LiBaGaF6 (P312) | PET-MAD-S 1.6 (machine-learned potential) (remark: without LO-TO splitting) | highest zone-center phonon frequency 543 cm-1
ScAlO3 (Cm) | PBEsol (remark: without LO-TO splitting) | highest zone-center phonon frequency 837 cm-1
CsKNO8Br (I-4m2) | SevenNet-0 (machine-learned potential) (remark: without LO-TO splitting) | highest zone-center phonon frequency 905 cm-1
CdHgTe2 (P-4m2), +2% biaxial strain in the (100) plane | Stillinger-Weber (force field) (remark: without LO-TO splitting) | highest zone-center phonon frequency 190 cm-1